First-principles data

Q: What does r2SCAN with HSE06 band edges give for the point defect Er_Si in alpha-Si3N4 (6c Wyckoff site, 4-fold coordinated by nitrogen at 1.74 Å on average, optimal growth conditions for incorporation, erbium and silicon chemical potentials of -3.09 and -1.6 eV relative to the pure elements) (remark: not converged with the cell's size; the guest's 4f shell is frozen; not checked against measurements)?
A: The formation energy (charge +1, Fermi level at VBM) is 2.87 eV, the formation energy (charge 0, Fermi level at VBM) is 4.34 eV, the formation energy (charge -1, Fermi level at VBM) is 5.85 eV and the E_form (EF at midgap) is 2.79 eV.

Q: What does r2SCAN with HSE06 band edges give for the point defect P_i in cubic CdS (F-43m, No. 216) (under the most favourable growth conditions for the dopant, Δμ_P = 0 eV relative to the elemental phase) (remark: a lower state may be missing; not checked against measurements)?
A: The formation energy (charge +2, Fermi level at VBM) is 0.67 eV, the formation energy (charge +1, Fermi level at VBM) is 1.53 eV, the formation energy (charge 0, Fermi level at VBM) is 2.85 eV, the formation energy (charge -1, Fermi level at VBM) is 4.71 eV and the E_form (EF at midgap) is 2.58 eV.

Q: What does r2SCAN with HSE06 band edges + a polaron self-interaction correction give for the point defect Na_i in t-ZrO2 (under the most favourable growth conditions for the dopant, Δμ_Na = -0.18 eV relative to the elemental phase) (remark: a lower state may be missing; not checked against measurements)?
A: The formation energy (charge 0, Fermi level at VBM) is 3.69 eV.

Task: estimate the r2SCAN with HSE06 band edges result for the point defect As_O in ordered Hf0.5Zr0.5O2 (P-1, No. 2) (chemically ordered alloy, 2i lattice site, neighbour shell of 1 Hf, 2 Zr and 1 O with mean radius 2.20 Å, chemical potential limit most favourable to the defect (As: 0 eV, O: -4.18 eV, pure elements taken as zero)) (remark: not checked against measurements).
Answer: formation energy (charge +3, Fermi level at VBM) -3.99 eV, formation energy (charge +2, Fermi level at VBM) -1.22 eV, formation energy (charge +1, Fermi level at VBM) 1.35 eV, formation energy (charge 0, Fermi level at VBM) 4.84 eV, formation energy (charge -1, Fermi level at VBM) 8.19 eV and E_form (EF at midgap) 4.04 eV

Task: estimate the r2SCAN with HSE06 band edges + a hydrogenic model with r2SCAN's band mass result for the point defect Si_Al in rhombohedral LaAlO3 (R-3c, No. 167) (growth conditions chosen to minimise the dopant's formation energy, chemical potentials of 0 eV (Si) and -1.27 eV (Al) referenced to the elements) (remark: not checked against measurements).
Answer: formation energy (charge 0, Fermi level at VBM) 2.22 eV

Q: What does r2SCAN with HSE06 band edges give for the point defect F_i in alpha-Ge (under the most favourable growth conditions for the dopant, Δμ_F = -3.29 eV relative to the elemental phase) (remark: an unsure finite-size correction; a lower state may be missing; not checked against measurements)?
A: The formation energy (charge +1, Fermi level at VBM) is 1.64 eV, the formation energy (charge -1, Fermi level at VBM) is 1.67 eV and the E_form (EF at midgap) is 1.29 eV.

Q: What does r2SCAN with HSE06 band edges give for Br on O's site in MgO (Fm-3m) (in the growth that favours it most, with chemical potentials relative to the elements of -2.57 eV for Br and -5.95 eV for O) (remark: not converged with the cell's size; not checked against measurements)?
A: The formation energy (charge +1, Fermi level at VBM) is 0.40 eV and the E_form (EF at midgap) is 3.67 eV.

Q: What does r2SCAN with HSE06 band edges give for the point defect S_O in cubic Sc2O3 (growth conditions chosen to minimise the dopant's formation energy, chemical potentials of 0 eV (S) and -2.6 eV (O) referenced to the elements) (remark: not checked against measurements)?
A: The formation energy (charge +2, Fermi level at VBM) is -1.60 eV, the formation energy (charge 0, Fermi level at VBM) is 2.18 eV and the E_form (EF at midgap) is 2.18 eV.

Task: estimate the r2SCAN with HSE06 band edges result for the point defect Nb_Ga in β-Ga2O3 (C2/m, No. 12) (4i lattice site bonded to 6 O, mean bond length 2.00 Å, best-case growth environment, elemental-referenced chemical potentials of -1.77 eV (Nb) and -0.17 eV (Ga)) (remark: a lower state may be missing; not checked against measurements).
Answer: formation energy (charge +2, Fermi level at VBM) -5.58 eV, formation energy (charge +1, Fermi level at VBM) -2.44 eV and E_form (EF at midgap) -1.38 eV

Task: estimate the r2SCAN with HSE06 band edges result for the point defect S_O in anatase TiO2 (I4_1/amd, No. 141) (growth conditions chosen to minimise the dopant's formation energy, chemical potentials of -0.67 eV (S) and -3.44 eV (O) referenced to the elements) (remark: an unsure finite-size correction; not checked against measurements).
Answer: formation energy (charge +6, Fermi level at VBM) -12.10 eV

Q: What does r2SCAN with HSE06 band edges give for the point defect Sb_Sc in ordered Sc0.125Al0.875N (Cm, No. 8) (ordered phase of the alloy, optimal growth conditions for incorporation, chemical potentials of 0 eV (Sb) and -3.33 eV (Sc) relative to their elemental references) (remark: the host itself is unstable; the chemical potentials are unsure; an unsure finite-size correction; not checked against measurements)?
A: The formation energy (charge -4, Fermi level at VBM) is 25.52 eV.

Q: What does r2SCAN with HSE06 band edges give for Si on O's site in HfO2 (Pca21) (on the 4a site with 3 Hf + 1 O neighbours at a mean 2.21 Å, in the growth that favours it most, with chemical potentials relative to the elements of 0 eV for Si and -4.82 eV for O) (remark: an unsure finite-size correction; not checked against measurements)?
A: The formation energy (charge +6, Fermi level at VBM) is -15.27 eV, the formation energy (charge +5, Fermi level at VBM) is -11.65 eV, the formation energy (charge +4, Fermi level at VBM) is -8.54 eV and the E_form (EF at midgap) is 2.98 eV.